Ir$_{2}$Te$_{5}$ (space group P1, No. 1) by r2SCAN+rVV10 -> shear modulus 56 GPa, Young's modulus 137 GPa
Cu$_{4}$Se$_{3}$S (space group P3m1, No. 156) by r2SCAN+rVV10 -> width of the clear window above the lowest plasmon 0.00 eV, width of the hyperbolic range of photon energy 0.00 eV, chroma C* 47, lightness L* 72, redness a* 21, yellowness b* 42
double perovskite Ca$_{2}$FeWO$_{6}$ (space group P2$_{1}$/c, No. 14) by r2SCAN+U -> shear modulus 65 GPa, Young's modulus 171 GPa
Ag$_{2}$GaAlTe$_{4}$ (space group I$\bar{4}$2m, No. 121) by HSE06 -> theoretical band gap 0.91 eV
tolovkite (IrSbS) (space group P213), wavelength: 405, thickness: 500, diameter: 20, bias: 1.2, gap: HSE06, bands: semilocal by AMSET (on r2SCAN's bands) -> mobility of electrons in the photodiode 33.5 cm²/(V s), mobility of holes in the photodiode 164.8 cm²/(V s)
LaBiS (space group P4/nmm, No. 129), (1 1 0) face by r2SCAN -> work function 3.38 eV
rutile SnO2 (space group P42/mnm), temperature: 300 by HSE06 -> lattice thermal conductivity in its best direction at 300 K by the Boltzmann equation in HSE06 61.11 W/(m K), mean lattice thermal conductivity with one isotope of each element at 300 K by the Boltzmann equation in HSE06 49.47 W/(m K), share of the heat-carrying phonons' scattering that is by four-phonon collisions at 300 K by the Boltzmann equation in HSE06 3.4 %, free path beyond which half of the heat is carried at 300 K by the Boltzmann equation in HSE06 83.7 nm, lattice thermal conductivity along a at 300 K by the Boltzmann equation in HSE06 39.72 W/(m K), lattice thermal conductivity along b at 300 K by the Boltzmann equation in HSE06 39.72 W/(m K); vs measured: thermal conductivity 55 W/(m K) (rutile, in the basal plane)
Rh$_{3}$Se$_{4}$ (space group C2/m, No. 12) by optB86b-vdW -> density 8.07 g/cm³, energy above competing phases 42 meV/atom, states at Fermi level 0.61 per eV per atom
beta-K2SO4-type Ba$_{2}$SiO$_{4}$, temperature: 300 by HSE06 -> lattice thermal conductivity in HSE06 at 300 K in the best direction 0.97 W/(m K), mean lattice thermal conductivity with one isotope of each element at 300 K by the Boltzmann equation in HSE06 0.89 W/(m K), share of the heat-carrying phonons' scattering that is by four-phonon collisions at 300 K by the Boltzmann equation in HSE06 25.8 %, free path beyond which half of the heat is carried at 300 K by the Boltzmann equation in HSE06 2.3 nm, lattice thermal conductivity along a at 300 K by the Boltzmann equation in HSE06 0.97 W/(m K), lattice thermal conductivity along b at 300 K by the Boltzmann equation in HSE06 0.93 W/(m K)
Cd$_{3}$Sn (space group R$\bar{3}$m, No. 166) by r2SCAN -> net moment 0.00 μB/atom
Cs$_{4}$Na$_{4}$Sb (space group I4/m, No. 87) by r2SCAN -> net moment 0.00 μB/atom
Bi$_{2}$MgO$_{2}$F$_{4}$ (space group P2$_{1}$/c, No. 14), wavelength: 248, thickness: 2000, diameter: 80, bias: 5, gap: HSE06, bands: semilocal by a photodiode's simulation (drift-diffusion, with HSE06's gap and AMSET on r2SCAN's bands) -> photodiode bandwidth 0.76 GHz, quantum efficiency at 248 nm 99 %, bandwidth-efficiency product 0.75 GHz, saturation current density 256.0 A/cm²
Zr$_{3}$WS$_{8}$ (space group P312, No. 149), carriers: holes by HSE06 with spin-orbit coupling where it matters, averaged at 300 K, over all directions -> mean hole mass in HSE06 0.55 mₑ
K3SbS3 (space group P213), temperature: 600, bands: hse06, doping: 21 by Boltzmann transport with scattering in proportion to the density of states (r2SCAN's bands fitted to HSE06's, with spin-orbit coupling) -> Seebeck coefficient with 10²¹ electrons per cm³ at 600 K, with scattering in proportion to the density of states -144 μV/K, Seebeck coefficient with 10²¹ holes per cm³ at 600 K, with scattering in proportion to the density of states 281 μV/K
ZnBe$_{3}$Te$_{4}$ (space group P$\bar{4}$3m, No. 215) by G0W0 with spin-orbit coupling -> theoretical band gap 2.88 eV
Rb$_{7}$Th$_{2}$PSe$_{10}$ (space group Cm, No. 8) by r2SCAN+rVV10 -> shear modulus 8 GPa, Young's modulus 22 GPa